{"compound": "KNaBaSn", "space_group": "F-43m", "method": "PBEsol", "bulk modulus [GPa]": 19}
{"compound": "BaMnWO6", "space_group": "P312", "system": "[11-20] axis strained by +2%, remaining dimensions unchanged", "method": "PBEsol+U", "net magnetic moment [μB per atom]": 0.3}
{"compound": "KInS", "space_group": "P2_1/m", "method": "HSE06", "formation energy [eV per atom]": -0.8}
{"compound": "ordered Cd0.25Zn0.75Se0.5Te0.5", "space_group": "R3m", "system": "under uniaxial strain of +2.25% in the [11-20] direction", "method": "PBEsol", "remark": "without LO-TO splitting", "highest zone-center phonon frequency [cm⁻¹]": 221}
{"compound": "KMg4SbBi2", "space_group": "P4/mmm", "method": "WC", "volume [Å³ per atom]": 31}
{"compound": "Zr4CdGa", "space_group": "I422", "system": "-1% uniaxial strain along [110]", "method": "PBEsol", "calculated band gap [eV]": 0.0}
{"compound": "Mg2La2CuAgP4", "space_group": "Cm", "method": "r2SCAN", "hole mass (harmonic mean over directions) [m_e]": 0.410, "highest zone-centre vibration of the computed cell [cm⁻¹]": 349.5, "energy of mixing from MgLaCuP2 and MgLaAgP2 in the P3m1 structure [meV/atom]": 0.289}
{"compound": "AsTe2", "space_group": "C2/m", "method": "r2SCAN", "remark": "without LO-TO splitting", "highest zone-center phonon frequency [cm⁻¹]": 204}
{"compound": "stannite copper cadmium germanium selenide", "space_group": "I-42m", "system": "-3.6% biaxial strain parallel to (001), zero out-of-plane strain", "method": "r2SCAN", "energy relative to the unstrained cell [meV/atom]": 29.28, "mean in-plane stress, positive in tension [GPa]": -6.131}
{"compound": "aluminum monoselenide", "space_group": "R3m", "method": "rev-vdW-DF2", "calculated band gap [eV]": 1.2}
{"compound": "RbTlO2", "space_group": "R3m", "method": "PBEsol", "remark": "without LO-TO splitting", "highest zone-center phonon frequency [cm⁻¹]": 412}
{"compound": "NiAg3In2", "space_group": "P2/m", "method": "SevenNet-l3i5 (machine-learned potential)", "formation energy [eV per atom]": 0.0}